Q: What does PBEsol on r2SCAN+rVV10 geometries give for a vacuum-separated ZrO2 (-111) slab containing 5 cation layers and constructed from the monoclinic structure (space group P21/c) (surface loading of 6 H2O for every 44 Å² of each face) (remark: the same calculation in r2SCAN+rVV10 missed its lab check)?
A: The surface energy per unit area (mean of both faces, relative to the crystal and free H2O at 0 K) is -0.97 J/m^2 and the average adsorption energy E_ads per H2O molecule, referenced to the clean slab (negative if favourable) is -0.946 eV.

Task: estimate the PBEsol in Quantum ESPRESSO on r2SCAN+rVV10 geometries result for a free-standing (110) slab of tetragonal (P42/nmc) HfO2 with 5 cation layers (symmetry-restricted bare slab, Miller indices for a 3.6 × 3.6 × 5.2 Å cell) (remark: not checked against measurements; keeps its phase only while its symmetry is held).
Answer: surface energy per unit area (mean of both faces) 2.02 J/m^2

Q: What does one-shot HSE06 on r2SCAN+rVV10 orbitals and geometries give for a Pca2_1 Hf0.5Zr0.5O2 (100) slab in vacuum (4 cation layers) (polar axis [001], Hf planes alternating with Zr planes, O → 2 F substitution at a coverage of 2 per 26 Å² on each surface) (remark: not checked against measurements)?
A: The surface energy per unit area (mean of both faces, relative to the crystal and free HF and H2O at 0 K) is -1.09 J/m^2, the formation energy relative to bulk monoclinic P21/c and gas-phase HF and H2O at 0 K is -366.5 meV per cation, the bulk energy of the parent phase with respect to monoclinic P21/c bulk is 66.1 meV per cation, the energy of the exchange reaction between the bare film and HF, evolving H2O, per O replaced by 2 F (negative if exothermic) is -1.988 eV and the ionisation potential shift relative to the clean slab (measured from the bulk valence band maximum, averaged over the two faces) is 1.62 eV.